First-principles data

cubic Co2ZnGe in Fm-3m, in the FeCo2Ge lattice | SevenNet-0 (machine-learned potential) | lowest zone-centre optic mode frequency (negative when imaginary) 154.9 1/cm
tetragonal CuBiSeO in P4/nmm, (110) biaxial strain, ε_∥ = -3%, ε_⊥ = 0 | PBEsol | lowest zone-centre optic mode frequency (negative when imaginary) 63.81 1/cm
tetragonal SnHfO4 in P-4m2 | CHGNet 0.3.0 (machine-learned potential) | lowest zone-centre optic mode frequency (negative when imaginary) -108.8 1/cm
tetragonal AlInSb2 in P-4m2, +4.5% shear, axes [001] and [110] | PET-MAD-S 1.6 (machine-learned potential) | lowest zone-centre optic mode frequency (negative when imaginary) 48.82 1/cm